Calculated properties

According to LAK on r2SCAN geometries, a Zn atom (bonded to 4 O at 1.95 to 2.03 Å) in a-GaZnO (Ga:Zn = 1:5) (no defects, quench #7) (remark: such values missed their lab check; a learned potential made the glass) has a ⁶⁷Zn quadrupolar coupling constant C_Q of 11.6 MHz.

According to HSE06 on r2SCAN geometries, a Zn atom (bonded to 4 O; 3.74 Å from the defect) at an O vacancy (charge +2; the missing O was bonded to 2 In and 2 Zn; nearest metals Zn at 2.2 Å, In at 2.5 Å, In at 2.6 Å, Zn at 2.7 Å and Zn at 3.1 Å) in a-InZnO (In:Zn = 1:2) (remark: such values missed their lab check; a learned potential made the glass) has a ⁶⁷Zn quadrupolar coupling constant C_Q of 17.4 MHz.

At the HSE06 on r2SCAN geometries level, a Zn atom (bonded to 4 O; 2.87 Å from the defect) at interstitial H (charge -1; as H on metal; nearest metals Zn at 1.6 Å, Zn at 1.6 Å, Zn at 2.6 Å, Zn at 2.7 Å and Zn at 2.9 Å) in amorphous In-Zn oxide (In:Zn = 1:5) (remark: such values missed their lab check; a learned potential made the glass; the structure isn't a minimum in HSE06; usually not the lowest form at this charge; includes a lasting rearrangement of the glass) shows a ⁶⁷Zn quadrupolar coupling constant C_Q of 11.9 MHz.

According to r2SCAN with semicore states, a Zn atom (bonded to 4 O at 1.99 to 2.09 Å) in amorphous In-Ga-Zn oxide (In:Ga:Zn = 2:1:2) (defect-free, quenched sample 5) (remark: such values missed their lab check; a learned potential made the glass) has a ⁶⁷Zn quadrupolar coupling constant C_Q of -11.9 MHz.

According to LAK on r2SCAN geometries, a Zn atom (bonded to 5 O; to 4 O without the defect; 3.98 Å from the defect) at interstitial H (charge -1; as H on metal; nearest metals Zn at 1.7 Å, Zn at 1.8 Å, Ga at 3.0 Å, Ga at 3.1 Å and Ga at 3.1 Å) in a-GaZnO (Ga:Zn = 1:1) (remark: such values missed their lab check; a learned potential made the glass; usually not the lowest form at this charge) has a ⁶⁷Zn quadrupolar coupling constant C_Q of -30.4 MHz.

According to HSE06 on r2SCAN geometries, a Zn atom (bonded to 4 O and 1 H; to 4 O without the defect; 1.97 Å from the defect) at interstitial H (charge -1; as H on metal; nearest metals Zn at 1.6 Å, Zn at 1.7 Å, Zn at 2.0 Å, Zn at 2.7 Å and Zn at 3.4 Å) in a-GaZnO (Ga:Zn = 1:2) (remark: such values missed their lab check; a learned potential made the glass; usually not the lowest form at this charge) has a ⁶⁷Zn quadrupolar coupling constant C_Q of 20.4 MHz.

According to r2SCAN, a Zn atom (bonded to 4 O; 3.45 Å from the defect) at an O vacancy with one H 2.1 Å away (charge -1; as H on metal; the missing O was bonded to 2 In, 1 Ga and 1 Zn; the metals nearest to the vacant site are In at 1.3 Å, In at 2.1 Å, Ga at 2.3 Å, Zn at 2.7 Å and Ga at 3.4 Å) in melt-quenched amorphous InGaZnO4 (quench rate 3 K/ps) (remark: such values missed their lab check; a learned potential made the glass; metals trap two of the electrons, and in HSE06 such forms are almost never as stable as charge +1) has a ⁶⁷Zn quadrupolar coupling constant C_Q of 26.0 MHz and an EFG asymmetry parameter η of 0.68.

According to HSE06 on r2SCAN geometries, a Zn atom (bonded to 4 O; 2.98 Å from the defect) at interstitial H (charge -1; as a hydroxyl; nearest metals Ga at 2.5 Å, Zn at 2.6 Å, Zn at 2.6 Å, Zn at 2.9 Å and Ga at 2.9 Å) in amorphous InGaZnO_x (In/Ga/Zn molar ratio 1/1/4) (remark: such values missed their lab check; a learned potential made the glass; it may ionize in a larger cell; metals trap two of the electrons, and in HSE06 such forms are almost never as stable as charge +1) has a ⁶⁷Zn quadrupolar coupling constant C_Q of 15.3 MHz.

At the r2SCAN with semicore states level, a Zn atom (bonded to 5 O at 2.02 to 2.20 Å) in amorphous In-Ga-Zn oxide (In:Ga:Zn = 1:2:1) (defect-free, quenched sample 6) (remark: such values missed their lab check; a learned potential made the glass; the sign means little, as η is near 1) shows a ⁶⁷Zn quadrupolar coupling constant C_Q of 8.7 MHz.

According to HSE06 on r2SCAN geometries, a Zn atom (bonded to 4 O; 3.54 Å from the defect) at interstitial H (charge +1; as a hydroxyl; nearest metals Zn at 2.4 Å, In at 2.6 Å, In at 2.7 Å, In at 2.7 Å and Zn at 3.0 Å) in a-InZnO (In:Zn = 2:1) (remark: such values missed their lab check; a learned potential made the glass; includes a lasting rearrangement of the glass) has a ⁶⁷Zn quadrupolar coupling constant C_Q of 23.9 MHz.

According to LAK on r2SCAN geometries, a Zn atom (neighbours O at 1.90, 1.92 and 1.95 Å; H at 1.74 Å; nearest metal In at 2.84 Å; 1.74 Å from the defect) at interstitial H (charge -1; as H on metal; nearest metals Zn at 1.7 Å, In at 2.2 Å, In at 2.4 Å, Zn at 3.1 Å and In at 3.1 Å) in amorphous In-Zn oxide (In:Zn = 5:1) (remark: such values missed their lab check; a learned potential made the glass; usually not the lowest form at this charge; includes a lasting rearrangement of the glass; the sign means little, as η is near 1) has a ⁶⁷Zn quadrupolar coupling constant C_Q of -19.6 MHz and an EFG asymmetry parameter η of 0.97.

At the r2SCAN level, a Zn atom (bonded to 3 O and 1 H; to 4 O without the defect; 1.71 Å from the defect) at an O vacancy holding one H (charge -1; as H on metal; the missing O was bonded to 1 In and 3 Zn; nearest metals Zn at 1.7 Å, In at 1.8 Å, Zn at 2.2 Å, Zn at 2.5 Å and Zn at 3.5 Å) in amorphous InGaZnO_x (In/Ga/Zn molar ratio 1/1/2) (remark: such values missed their lab check; a learned potential made the glass; it may ionize in a larger cell; metals trap two of the electrons, and in HSE06 such forms are almost never as stable as charge +1) shows a ⁶⁷Zn quadrupolar coupling constant C_Q of 29.6 MHz and an EFG asymmetry parameter η of 0.61.

According to LAK on r2SCAN geometries, a Zn atom (bonded to 4 O; 3.41 Å from the defect) at interstitial H (charge -1; as H on metal; nearest metals In at 1.9 Å, Ga at 1.9 Å, Zn at 2.0 Å, Ga at 3.1 Å and Ga at 3.3 Å) in amorphous InGaZnO_x (In/Ga/Zn molar ratio 1/3/2) (remark: such values missed their lab check; a learned potential made the glass; usually not the lowest form at this charge) has a ⁶⁷Zn quadrupolar coupling constant C_Q of 25.6 MHz.

According to r2SCAN, a Zn atom (neighbours O at 1.91, 1.96 and 2.02 Å; H at 1.67 Å; nearest metal Zn at 2.88 Å; 1.67 Å from the defect) at an O vacancy with one H 2.4 Å away (charge -1; as H on metal; the missing O was bonded to 2 In, 1 Ga and 1 Zn; the metals nearest to the vacant site are In at 1.7 Å, Ga at 1.9 Å, Zn at 2.3 Å, In at 2.6 Å and Zn at 3.4 Å) in amorphous InGaZnO_x (In/Ga/Zn molar ratio 1/3/6) (remark: such values missed their lab check; a learned potential made the glass; it may ionize in a larger cell; metals trap two of the electrons, and in HSE06 such forms are almost never as stable as charge +1) has a ⁶⁷Zn quadrupolar coupling constant C_Q of -17.9 MHz and an EFG asymmetry parameter η of 0.38.

According to HSE06 on r2SCAN geometries, a Zn atom (bonded to 4 O; 3.72 Å from the defect) at interstitial H (charge -1; as a hydroxyl; nearest metals Ga at 2.4 Å, Ga at 2.5 Å, Ga at 2.6 Å, Ga at 3.0 Å and In at 3.1 Å) in amorphous InGaZnO_x (In/Ga/Zn molar ratio 1/4/1) (remark: such values missed their lab check; a learned potential made the glass; metals trap two of the electrons, and in HSE06 such forms are almost never as stable as charge +1) has a ⁶⁷Zn quadrupolar coupling constant C_Q of 26.5 MHz.

According to r2SCAN, a Zn atom (bonded to 4 O; 3.63 Å from the defect) at interstitial H (charge +1; as a hydroxyl; nearest metals Zn at 2.4 Å, Zn at 2.5 Å, In at 2.6 Å, In at 2.9 Å and Zn at 2.9 Å) in a-InZnO (In:Zn = 1:3) (remark: such values missed their lab check; a learned potential made the glass; includes a lasting rearrangement of the glass) has a ⁶⁷Zn quadrupolar coupling constant C_Q of 17.3 MHz and an EFG asymmetry parameter η of 0.67.